Simulation summary

Task: estimate the r2SCAN+rVV10//rev-vdW-DF2 result for MoI4 adsorbed on Mo(321) (remark: the same calculation in rev-vdW-DF2 missed its lab check on binding energies; some starts fell apart, so it may be short-lived).
Answer: harmonic-oscillator adsorption free energy at 10 Pa, 200 °C -5.72 eV, harmonic-oscillator adsorption free energy at 10 Pa, 300 °C -5.42 eV and harmonic-oscillator adsorption free energy at 10 Pa, 400 °C -5.13 eV

Task: estimate the optB88-vdW//rev-vdW-DF2 result for cyclic C(C(CH2)(CH3))CHCHC(CH3)CHCH adsorbed on Ru(10-15) (remark: the same calculation in rev-vdW-DF2 missed its lab check on binding energies).
Answer: harmonic-oscillator adsorption free energy at 10 Pa, 200 °C -2.32 eV, harmonic-oscillator adsorption free energy at 10 Pa, 300 °C -2.00 eV and harmonic-oscillator adsorption free energy at 10 Pa, 400 °C -1.68 eV